DFT results

Formula, Case, Theory, Remark, Ea from the adsorbed reactant [eV], Reverse reaction barrier with respect to separately adsorbed products [eV], Transition-state energy referenced to the vapour-phase reactant [eV], "Transition-state energy relative to that on the clean surface, both referenced to the gas phase [eV]"
"dissociation of adsorbed SiHCl₃ into adsorbed SiCl₃ and H on F-covered, Si-terminated tetragonal MoSi₂(112) (16.9 F nm⁻²)", A = 1.24 nm², optB88-vdW//rev-vdW-DF2, "the same calculation in rev-vdW-DF2 missed its lab check on clean surfaces' barriers; the surface itself rearranges; the layer rearranges into a higher form than its reference, and a lower one may exist; may include a further rebuilding of the surface; further bonds break past the saddle", 3.34, 2.17, 2.80, 2.76